First-principles data

CdBe<sub>4</sub>Te<sub>5</sub> (cadmium beryllium telluride) (space group I-4m2) by r²SCAN+rVV10 -> static relative permittivity ε<sub>r</sub> screening a point charge 9.0
ZrCuSi<sub>2</sub> (zirconium copper silicide) (space group P4/nmm) by r²SCAN -> net magnetic moment μ 0.00 μ_B/atom
Y3NiZn3Ge2 (space group P-62m) by r²SCAN -> B<sub>0</sub> 89 GPa
PuNi3-type PrNi<sub>3</sub> by r²SCAN -> ρ<sub>calc</sub> 8.82 g/cm^3, energy relative to the most stable decomposition products 5 meV atom⁻¹, N(E<sub>F</sub>) 0.73 per eV per atom
HfTiIr (space group Imma), (100) surface by r²SCAN -> surface energy γ 2.43 J/m^2
Hf<sub>2</sub>CN (10-14) (space group R-3m), slab: large by RPBE -> DFT (RPBE) adsorption energy for O* 0.172 eV
CuMg8Cd16Zn7Se32 (space group C2) by r²SCAN+rVV10 -> ρ<sub>calc</sub> 5.01 g/cm^3, energy relative to the most stable decomposition products 23 meV atom⁻¹, cohesive energy (E<sub>coh</sub>) 3.05 eV atom⁻¹
1T-VS2 (space group P-3m1) by r²SCAN+rVV10 (remark: the magnetic order is undecided) -> maximum local magnetic moment 1.04 Bohr magnetons, volume magnetization μ<sub>0M</sub> 0.22 T, magnitude of the spin polarisation P at the Fermi energy 63 %, energy gain of the FM state over the most stable alternative spin configuration 3 meV per magnetic atom